rev-vdW-DF2 predicts that MgAuZn2 (I-4m2) (remark: doubtful: it includes the strain energy of another functional's geometry) has a formation energy of -0.26 eV/atom.

PET-OMat-S (machine-learned potential) predicts that ScNbCo2Sb2 (Pmn21) has a volume of 18.2 Å³/atom.

HISS predicts that an Ag substitutional on Rh in tetragonal YRh$_4$B$_4$ (P4$_2$/nmc, #137) (dopant: Ag, 12.5%) has a density of states within about 0.4 eV of the Fermi level of 0.272 states/eV per atom.

PBEsol gives an Al substitutional on Ga in tetragonal SrMgZnGa$_2$ (I$\bar{4}$m2, #119) (dopant: Al, 25%) a density of states within about 0.4 eV of the Fermi level of 0.430 states/eV per atom.